Simulation summary

[DFT-r2SCAN] Mg2IrCuO6 (R3), Ni replacing Cu, 1 out of 4 (remark: doubtful: the cells may be in different spin or electronic states, so their differences needn't come from the stated change): substitution energy = -2.10 eV